## ZrHfCN (space group #156), substitutional S on the N site (site 1 of 3), substituted fraction x = 1/9
r2SCAN+D3(BJ)-ATM results
DOS near EF (about ±0.4 eV): 0.226 states/eV per atom